## an O vacancy near the interface of amorphous ZrO2 on amorphous SiO2, 5.6 Å into the amorphous SiO2 from interface 2, at a site bonded to 2 Si
TASK results
remark: one site in one model; a metastable level in HSE06; includes a wider rearrangement of the stack; not converged with the cell's size; the same calculation in HSE06 missed its lab check
E(+2/+1) − E<sub>V</sub>, with E<sub>V</sub> of amorphous ZrO<sub>2</sub>: 2.59 eV

## O vacancy near the amorphous ZrO<sub>2</sub>/amorphous Al<sub>2</sub>O<sub>3</sub> interface, a-Al<sub>2</sub>O<sub>3</sub> side of interface 1, d = 0.9 Å
DFT-HSE06 results
remark: one site in one model; a metastable level; includes a wider rearrangement of the stack; this method missed its lab check
E(+1/0) − E<sub>V</sub>, with E<sub>V</sub> of amorphous ZrO<sub>2</sub>: 3.66 eV